CuBC4N4 [P-43m] by DD-RSH-CAM with spin-orbit coupling -> calculated band gap 7.34 eV
AgZnInTe3 [I-42d] by G0W0 with spin-orbit coupling -> calculated band gap 1.07 eV
HgCd2SeS2 [Cmc21] by r2SCAN+rVV10 -> calculated band gap 0.81 eV
Ba4ZrN4 [P-1] by HSE -> calculated band gap 1.81 eV
K2MnCr2S6 [C2/m] by r²SCAN -> calculated band gap 1.03 eV
HfGeO4 [I41/a] by HSE -> calculated band gap 6.21 eV
Cd4Al6O13 [I-43m] by HSE -> calculated band gap 3.92 eV
Si2BP [P-4m2] by HSE -> calculated band gap 0.00 eV